Calculated properties

PBEsol run on Sr2AlNbO6 (space group P4/mmm), +2% uniaxial strain along [001], other dimensions held finished: calculated bandgap = 0.6 eV
HSE06 run on YScOS₂ (space group No. 129) finished: calculated bandgap = 0.6 eV
LDA run on Ba3ZnAs2O (space group P4/mmm) (remark: doubtful: the gap is so narrow that the bands may be crossed or inverted) finished: calculated bandgap = 0.1 eV
WC run on NbW₂Ge₂Si₄ (space group No. 42), -2.25% axial strain in the [010] direction finished: calculated bandgap = 0.0 eV
HSE06+D3(BJ) run on C₆H₁₂AgN₂O₈ (space group No. 2), (001) plane strained biaxially by -2.4% finished: calculated bandgap = 0.0 eV
r2SCAN run on CoPt₂Ni₉ (space group No. 164) finished: calculated bandgap = 0.0 eV
HSE06 run on NbRu4Al3 (space group P4/mmm) finished: calculated bandgap = 0.0 eV
rVV10 run on C2H5N3O3 (space group Cc), at 1 GPa finished: calculated bandgap = 3.0 eV
BEEF-vdW run on AgIn₃Sb₃ (space group No. 107), under 1.5 GPa pressure finished: calculated bandgap = 0.0 eV
r2SCAN run on In₂Al₂BP₅ (space group No. 8) finished: calculated bandgap = 0.9 eV
HSE06@PBE run on Mg₄S₂SeTe (space group No. 156), (0001) plane strained biaxially by -1% finished: calculated bandgap = 2.2 eV
vdW-DF-cx run on ZnOsPd₆ (space group No. 123) finished: calculated bandgap = 0.0 eV
LDA run on Nb₂TaMo (space group No. 225) finished: calculated bandgap = 0.0 eV
LDA run on In₂Se₃S₂ (space group No. 8) finished: calculated bandgap = 1.3 eV
LDA run on PbCd₂ZnSe₄ (space group No. 1), P1-ordered, unlike-pair fraction 58% finished: calculated bandgap = 0.8 eV
PBEsol run on Ni2BC (space group P21/m) finished: calculated bandgap = 0.0 eV